DFT results

Formula & Space group & Method & Mean atomic volume [A^3/atom] \\
\hline
CoCu5Pt6 & Immm & r2SCAN & 13.5 \\
BaPb2Rh3 & P6/mmm & r2SCAN & 22.3 \\